Computed values

With DFT-r2SCAN, we obtain for Ag3SbS3 (space group P21/c) a vibrational free energy at 50 K of 25 meV/atom, a vibrational free energy at 100 K of 18 meV/atom, a vibrational free energy at 200 K of -10 meV/atom, a vibrational free energy at 298 K of -48 meV/atom, a vibrational free energy at 600 K of -209 meV/atom and a vibrational free energy at 1000 K of -482 meV/atom. Calculations on holes in In2SiS3 (space group P-1) with r2SCAN+SOC (remark: The undoped crystal's own electrons and holes change the coefficient by 10 μV/K or more up to 10¹⁸ per cm³ at 900 K, and the second set's often at heavier doping and lower temperature too. Those values hang on the gap, and on giving electrons and holes the same relaxation time. r2SCAN usually makes a gap too narrow. HSE06 gives these bands a gap of 1.02 eV) yield a Seebeck coefficient (1e+18 cm⁻³ doping, 300 K) of 460 uV/K, a Seebeck coefficient (1e+19 cm⁻³ doping, 300 K) of 263 uV/K, a Seebeck coefficient (1e+20 cm⁻³ doping, 300 K) of 89 uV/K and a Seebeck coefficient (1e+21 cm⁻³ doping, 300 K) of 18 uV/K. Calculations on DyBi2O4I (space group P4/mmm) (at 600 K) with DFT-r2SCAN yield a lattice thermal conductivity (k_L) of 2.7 W m-1 K-1, a monoisotopic lattice thermal conductivity of 2.7 W m-1 K-1, a lattice contribution to the thermal conductivity with 100 nm grains of 2.3 W m-1 K-1, a thermal diffusivity α (lattice only) of 1.2 mm²/s, a volumetric heat capacity at constant volume of 2.15 MJ/(m³ K) and an anharmonic linewidth/frequency (heat-capacity-weighted, %) of 7.2. With r2SCAN+rVV10, we obtain for Cs3BAs2 (space group C2/c) (remark: without LO-TO splitting) a top zone-centre optical mode of 1000 1/cm. Calculations on SrAs (space group P-62m) with DFT-r2SCAN yield a refractive index n_⊥ for polarisation normal to c of 2.454 and a n (E ∥ c) of 3.168. With r2SCAN and PBEsol+U, we obtain for La2Fe2S5 (space group Cmc21) a stiffness matrix element C44 of 27.3 GPa, a stiffness matrix element C55 of 35.5 GPa and a stiffness matrix element C66 of 36.2 GPa. With HSE06+SOC, we obtain for holes in Cs4CaMg3F12 (space group R-3m) (remark: The holes are so heavy that they may hop rather than move in bands, which the calculation assumes) a Seebeck coefficient (1e+18 cm⁻³ doping, 600 K) of 844 uV/K, a Seebeck coefficient (1e+19 cm⁻³ doping, 600 K) of 645 uV/K, a Seebeck coefficient (1e+20 cm⁻³ doping, 600 K) of 447 uV/K and a Seebeck coefficient (1e+21 cm⁻³ doping, 600 K) of 247 uV/K. With r2SCAN+SOC, we obtain for holes in LuMoO4Cl (space group P-1) a maximum S²σ/τ at 300 K of 22 ×10¹⁰ W/(m K² s), a maximum S²σ/τ at 600 K of 29 ×10¹⁰ W/(m K² s) and a maximum S²σ/τ at 900 K of 31 ×10¹⁰ W/(m K² s). With DFT-r2SCAN, we obtain for ilmenite-type ZnGeO3 (space group R-3) a pressure coefficient of the highest-frequency mode of 4.3 cm-1/GPa, a −∂ln ν/∂ln V for the topmost phonon mode of 1.16, a minimum mode Grüneisen parameter for frequencies at or above 50 cm-1 of 0.59 and a bulk modulus of elasticity of 191 GPa. With DFT-r2SCAN, we obtain for LaBiO4 (space group P21/c) (for T = 600 K) a κ_L along a of 1.6 W m-1 K-1, a LTC along the b-axis of 2.3 W m-1 K-1 and a lattice thermal conductivity along the c axis of 2.6 W m-1 K-1. Calculations on GdBi2O4I (space group P4/mmm) with DFT-r2SCAN yield a Gd-projected ⟨ω_ph⟩ of 127 1/cm, a Bi-projected ⟨ω_ph⟩ of 110 1/cm, an O-projected ⟨ω_ph⟩ of 376 1/cm and an I-projected ⟨ω_ph⟩ of 71 1/cm. With DFT-r2SCAN, we obtain for MgSc2HfS6 (space group R3) (remark: signs depend on the cell's orientation) an e11 component of the piezoelectric stress tensor of -0.06 C m⁻², an e14 component of the piezoelectric stress tensor of 0.16 C m⁻², an e15 component of the piezoelectric stress tensor of -0.18 C m⁻², an e22 component of the piezoelectric stress tensor of -0.08 C m⁻², an e31 component of the piezoelectric stress tensor of -0.25 C m⁻² and an e33 component of the piezoelectric stress tensor of -0.20 C m⁻². With r2SCAN+U, we obtain for Co(VO)2(PO4)2 (space group P21/c) a one-dimensional r.m.s. amplitude of vibration of cobalt atoms at 298 K of 0.076 Å, a one-dimensional r.m.s. amplitude of vibration of vanadium atoms at 298 K of 0.064 Å, a one-dimensional r.m.s. amplitude of vibration of phosphorus atoms at 298 K of 0.062 Å and a one-dimensional r.m.s. amplitude of vibration of oxygen atoms at 298 K of 0.090 Å. Calculations on RbVBr3 (space group P63cm) (for T = 300 K) with r2SCAN+U+rVV10 yield a κ_L along a of 0.27 W m-1 K-1, a LTC along the b-axis of 0.27 W m-1 K-1 and a lattice thermal conductivity along the c axis of 1.3 W m-1 K-1. With DFT-r2SCAN, we obtain for CaB2C6 (space group Fmm2) (remark: signs depend on the cell's orientation) a linear electrooptic coefficient r33 (ionic term) of 0.59 pm/V, a linear electrooptic coefficient r51 (ionic term) of -2.22 pm/V, a linear electrooptic coefficient r13 (ionic term) of -1.66 pm/V, a linear electrooptic coefficient r23 (ionic term) of 0.20 pm/V and a linear electrooptic coefficient r42 (ionic term) of 0.13 pm/V. With r2SCAN+U, we obtain for NiAs2O4 (space group P42/mbc) a Ni-projected ⟨ω_ph⟩ of 231 1/cm, an As-projected ⟨ω_ph⟩ of 229 1/cm and an O-projected ⟨ω_ph⟩ of 440 1/cm.